Computed values

Crystal & Symmetry & System & Functional & Result \\
\hline
GdY2Ge4 & Cmcm & - & PBE+U & calculated lowest unoccupied minus highest occupied band energy on the Brillouin-zone sampling grid (can exceed the band gap, 0 if smaller than 0.1 eV) 0.00 eV \\
Mg2GeO4 & P-3m1 & -0.8% uniaxial strain along [11-20] & r2SCAN meta-GGA & total energy per atom referenced to zero strain 0.378 meV per atom; σ (uniaxial, tension positive) -1.183 GPa \\
monoclinic WP$_{2}$ (tungsten diphosphide) & C2/m & +2.4% uniaxial strain along [001] & DFT-LDA & density of electronic states g(E) within roughly 0.2 eV on either side of the Fermi level 0.233 states/eV per atom; total energy per atom referenced to zero strain 7.847 meV per atom; σ (uniaxial, tension positive) 7.620 GPa \\
TaMn3Zn4 & Cmmm & - & DFT (PBEsol) & net magnetization 1.0 μB/atom \\